According to r2SCAN+U, CuV2O5 (P-1) has an incompressibility of 105 GPa.